First-principles data

According to GGA-PBEsol, the neutral lanthanum vacancy (VLa) (next to 14 Ga and 2 Mg) in monoclinic Ga9La3Mg2 (C2/m) (28-atom cell) has an electronic DOS in a window of about ±0.4 eV centered on the Fermi energy of 0.398 states/eV per atom.
According to HSE06, a neutral indium-on-rhodium antisite defect (InRh) in tetragonal In6Rh (P4/mmm) (28-atom cell) has an electronic DOS in a window of about ±0.4 eV centered on the Fermi energy of 0.418 states/eV per atom.
At the HISS level, a tellurium atom occupying a sulfur lattice site (TeS) (next to 2 Cu and 2 Ge) in orthorhombic Cu2GeS3 (Imm2) (1 in 15) shows an electronic DOS in a window of about ±0.4 eV centered on the Fermi energy of 0.002 states/eV per atom.
According to r²SCAN, a neutral Se-on-W antisite (site 2 of 3) in TaW3S2Se6 (Pm) (24-atom cell) has an electronic DOS in a window of about ±0.4 eV centered on the Fermi energy of 0.166 states/eV per atom.
According to LDA, a sulfur atom occupying an oxygen lattice site (SO) in rhombohedral SnCrO2 (R-3m) (1 in 14) has an electronic DOS in a window of about ±0.4 eV centered on the Fermi energy of 0.276 states/eV per atom, a spin polarization around the Fermi energy of 52.56 %, a total spin magnetic moment of the cell of 20.39 μ_B and a largest single-site spin moment (m_max) of 2.825 μ_B.
According to HLE17, TiNbMo5 (Fmm2) has an electronic DOS in a window of about ±0.4 eV centered on the Fermi energy of 0.921 states/eV per atom.
At the WC level, Cu10Sn3 (P63/m) shows an electronic DOS in a window of about ±0.4 eV centered on the Fermi energy of 0.224 states/eV per atom.
At the WC level, Hf substituting for Ca (9-fold site) in Ca3Ni2Ga3 (P21/m) (1 in 12) shows an electronic DOS in a window of about ±0.4 eV centered on the Fermi energy of 0.658 states/eV per atom.